Computed values

* Ga1 Mg4 Zn1 (P4/mmm, no. 123), (110) slab, thickness t = 11.5 Å: rMS-RPBEl (remark: doubtful) N(E) within ~0.2 eV of E$_F$ 0.464 states/eV per atom
* S6 Sn5 (C2/m, no. 12), (010) slab, thickness t = 11.2 Å: HISS calculated direct band gap 1.267 eV